DFT results

Si(100)-(2×1), with one Cl on each dimer atom, etch step (*Si)2(*SiCl)SiCl + Cl2(g) → (*Si)(*SiCl)SiCl2 + *SiCl (Cl2 breaking the Si-Si back bond), 1.18 nm² cell by HSE06-D3(BJ)//r²SCAN+rVV10 (remark: not checked against measurements) -> initial-state adsorption energy E_ads (negative values indicate binding) -0.16 eV, product energy with respect to the separated reactants -1.46 eV